Calculated properties

A Ga–Cl defect pair (GaAl–ClO) in α-Al₂O₃ [R3̄c] (charge 0, spin 1/2, about C1 symmetry, nucleus: O with 3 Al at 1.81 to 1.93 Å and 1 Ga at 1.90 Å, 1.9 Å from the atom with the most spin) was studied in HSE06 (remark: this charge is never the stable one), where its isotropic hyperfine interaction with the oxygen-17 nucleus equals -155 MHz, its anisotropic ¹⁷O hyperfine coupling constant b (A∥ = a + 2b) equals -19.3 MHz, its quadrupolar coupling constant χ of oxygen-17 equals 1.58 MHz, its asymmetry parameter η equals 0.73, its site spin magnetisation (Voronoi-cell integration) equals 0.117 electrons and its PAW-sphere s spin population of the atom equals 0.017 electrons.
N on O's site next to Si on Ge's site in rutile GeO2 [P42/mnm] (charge 0, spin 1/2, about C2v symmetry, nucleus: O with 3 Ge at 1.89 to 1.90 Å, 2.51 Å from the atom with the most spin) was studied in HSE06, where its isotropic hyperfine interaction with the oxygen-17 nucleus equals 5.50 MHz, its anisotropic ¹⁷O hyperfine coupling constant b (A∥ = a + 2b) equals -1.13 MHz, its quadrupolar coupling constant χ of oxygen-17 equals 7.70 MHz, its asymmetry parameter η equals 0.11, its site spin magnetisation (Voronoi-cell integration) equals 0.000 electrons and its PAW-sphere s spin population of the atom equals -0.001 electrons.
A Co dopant on a Hf site (CoHf) in hafnon (HfSiO₄) (charge -2, spin 3/2, about Cs symmetry, nucleus: O with 1 Si at 1.60 Å and 1 Hf at 2.03 Å, 2.33 Å from the atom with the most spin, mean of 2 alike) was studied in HSE06, where its isotropic hyperfine interaction with the oxygen-17 nucleus equals -5.89 MHz, its anisotropic ¹⁷O hyperfine coupling constant b (A∥ = a + 2b) equals -1.84 MHz, its quadrupolar coupling constant χ of oxygen-17 equals -3.38 MHz, its asymmetry parameter η equals 0.19, its site spin magnetisation (Voronoi-cell integration) equals 0.022 electrons and its PAW-sphere s spin population of the atom equals 0.002 electrons.
Within HSE06, a Tc dopant on a Ti site (TcTi) in rutile TiO₂ (charge -2, spin 3/2, about Cs symmetry, nucleus: O with 3 Ti at 1.87 to 2.03 Å, 4.58 Å from the atom with the most spin) (remark: this charge is never the stable one) is found to have an isotropic hyperfine interaction with the oxygen-17 nucleus of 2.10 MHz, an anisotropic ¹⁷O hyperfine coupling constant b (A∥ = a + 2b) of -1.00 MHz, a site spin magnetisation (Voronoi-cell integration) of 0.015 electrons, a PAW-sphere s spin population of the atom of -0.001 electrons and an integrated p spin density inside the atomic PAW sphere of -0.008 electrons.
A N–Ag defect pair (NO–AgZn) in wurtzite ZnO (charge -1, spin 1/2, about C3v symmetry, nucleus: O with 4 Zn at 1.98 Å, 5.41 Å from the atom with the most spin) was studied in PBEsol on HSE06 geometries, where its isotropic hyperfine interaction with the oxygen-17 nucleus equals -2.77 MHz, its anisotropic ¹⁷O hyperfine coupling constant b (A∥ = a + 2b) equals -0.21 MHz, its quadrupolar coupling constant χ of oxygen-17 equals 0.16 MHz and its site spin magnetisation (Voronoi-cell integration) equals 0.002 electrons.
Within r2SCAN on HSE06 geometries, a vacancy–Na defect pair (VMg–NaMg) in Mg1 O1 [Fm3̄m] (charge +1, spin 2, about C2v symmetry, nucleus: O with 6 Mg at 2.07 to 2.14 Å, 5.01 Å from the atom with the most spin, mean of 4 alike) (remark: in a test radical the isotropic part was over 25% off the all-electron value) is found to have an isotropic hyperfine interaction with the oxygen-17 nucleus of -1.03 MHz and an anisotropic ¹⁷O hyperfine coupling constant b (A∥ = a + 2b) of -1.60 MHz.
A Si–Si defect pair (SiHf–SiHf) in ferroelectric orthorhombic HfO₂ (charge +1, spin 1/2, about C1 symmetry, nucleus: O with 1 Si at 1.76 Å and 2 Hf at 2.17 to 2.29 Å, 2.23 Å from the atom with the most spin) was studied in r2SCAN on HSE06 geometries (remark: a lower, rearranged state exists; the electron may be partly the host's own; in a test radical the isotropic part was over 25% off the all-electron value), where its isotropic hyperfine interaction with the oxygen-17 nucleus equals -51.0 MHz and its anisotropic ¹⁷O hyperfine coupling constant b (A∥ = a + 2b) equals -40.7 MHz.
A Te–O defect pair (TeAs–OAs) in zinc-blende GaAs [F4̄3m] (charge +1, spin 1/2, about C1 symmetry, nucleus: O with 3 Ga at 1.97 to 2.02 Å, part of the defect, 3.04 Å from the atom with the most spin) was studied in HSE06 (remark: this charge is never the stable one), where its isotropic hyperfine interaction with the oxygen-17 nucleus equals -147 MHz, its anisotropic ¹⁷O hyperfine coupling constant b (A∥ = a + 2b) equals -5.80 MHz, its quadrupolar coupling constant χ of oxygen-17 equals 7.09 MHz, its asymmetry parameter η equals 0.07, its site spin magnetisation (Voronoi-cell integration) equals 0.085 electrons and its PAW-sphere s spin population of the atom equals 0.016 electrons.
Within DD-PBE0 on HSE06 geometries, Ti on Y's site in cubic Y2O3 [Ia-3] (charge +2, spin 1/2, on the Y site with 6 O at a mean 2.28 Å, about C1 symmetry, nucleus: O with 1 Ti at 1.90 Å and 3 Y at 2.40 to 2.54 Å, 2.83 Å from the atom with the most spin) is found to have an isotropic hyperfine interaction with the oxygen-17 nucleus of -7.83 MHz, an anisotropic ¹⁷O hyperfine coupling constant b (A∥ = a + 2b) of -8.27 MHz, a quadrupolar coupling constant χ of oxygen-17 of -1.61 MHz and a site spin magnetisation (Voronoi-cell integration) of 0.047 electrons.
A N–Ga defect pair (NO–GaHf) in Hf1 O4 Zr1 [Pc] (polar orthorhombic phase, Hf and Zr in alternate (001) planes, charge +1, spin 1/2, on the O site with 2 Hf and 1 Zr at a mean 2.11 Å, about C1 symmetry, nucleus: O with 2 Zr at 2.03 to 2.16 Å and 1 Hf at 2.10 Å, 2.61 Å from the atom with the most spin) was studied in r2SCAN on HSE06 geometries (remark: in a test radical the isotropic part was over 25% off the all-electron value), where its isotropic hyperfine interaction with the oxygen-17 nucleus equals -11.2 MHz and its anisotropic ¹⁷O hyperfine coupling constant b (A∥ = a + 2b) equals -5.88 MHz.
Within HSE06, an O–Zr defect pair (Oᵢ–Zr_In) in bixbyite In₂O₃ [Ia3̄] (charge 0, spin 1/2, on the In site with 6 O at a mean 2.19 Å, about C1 symmetry, nucleus: O with 1 Zr at 2.08 Å, 1 O at 2.09 Å and 2 In at 2.09 to 2.19 Å, 2.09 Å from the atom with the most spin) (remark: this charge is never the stable one) is found to have an isotropic hyperfine interaction with the oxygen-17 nucleus of -78.1 MHz, an anisotropic ¹⁷O hyperfine coupling constant b (A∥ = a + 2b) of -65.2 MHz, a quadrupolar coupling constant χ of oxygen-17 of -3.90 MHz, an asymmetry parameter η of 0.21, a site spin magnetisation (Voronoi-cell integration) of 0.394 electrons and a PAW-sphere s spin population of the atom of 0.012 electrons.
Within HSE06, a Mo dopant on a Zr site (MoZr) in m-ZrO₂ (charge 0, spin 1, about C1 symmetry, nucleus: O with 1 Mo at 2.16 Å and 3 Zr at 2.16 to 2.27 Å, 2.16 Å from the atom with the most spin) is found to have an isotropic hyperfine interaction with the oxygen-17 nucleus of 0.13 MHz, an anisotropic ¹⁷O hyperfine coupling constant b (A∥ = a + 2b) of 2.04 MHz, a quadrupolar coupling constant χ of oxygen-17 of -1.95 MHz, an asymmetry parameter η of 0.44, a site spin magnetisation (Voronoi-cell integration) of 0.046 electrons and an integrated p spin density inside the atomic PAW sphere of 0.013 electrons.
Within HSE06, a Mn dopant on a La site (MnLa) in hexagonal La₂O₃ (charge +2, spin 1, about C3v symmetry, nucleus: O with 1 Mn at 1.73 Å and 3 La at 2.46 Å, 1.73 Å from the atom with the most spin) is found to have an isotropic hyperfine interaction with the oxygen-17 nucleus of -3.78 MHz, an anisotropic ¹⁷O hyperfine coupling constant b (A∥ = a + 2b) of 7.82 MHz, a quadrupolar coupling constant χ of oxygen-17 of -6.48 MHz, an asymmetry parameter η of 0.00, a site spin magnetisation (Voronoi-cell integration) of 0.046 electrons and a PAW-sphere s spin population of the atom of 0.001 electrons.
Within r2SCAN on HSE06 geometries, a Cu–Ge defect pair (Cuᵢ–Ge_Si) in alpha-quartz SiO₂ [P3₂21] (charge 0, spin 1/2, about C1 symmetry, nucleus: O with 1 Si at 1.60 Å and 1 Ge at 1.77 Å, 3.44 Å from the atom with the most spin) (remark: this charge is never the stable one; in a test radical the isotropic part was over 25% off the all-electron value) is found to have an isotropic hyperfine interaction with the oxygen-17 nucleus of -26.9 MHz and an anisotropic ¹⁷O hyperfine coupling constant b (A∥ = a + 2b) of -6.59 MHz.
Within PBEsol on HSE06 geometries, a vacancy–P defect pair (VO–PSi) in O4 Si1 Zr1 [I4₁/amd] (charge 0, spin 1/2, about Cs symmetry, nucleus: O with 1 Si at 1.63 Å and 2 Zr at 2.12 to 2.28 Å, 5.77 Å from the atom with the most spin) is found to have an isotropic hyperfine interaction with the oxygen-17 nucleus of -15.0 MHz, an anisotropic ¹⁷O hyperfine coupling constant b (A∥ = a + 2b) of -0.88 MHz, a quadrupolar coupling constant χ of oxygen-17 of -2.67 MHz and a site spin magnetisation (Voronoi-cell integration) of 0.009 electrons.